rhombohedral La2 Ru1 Sr1 [R3m]
functional: r2SCAN
formation energy: -0.18 eV/atom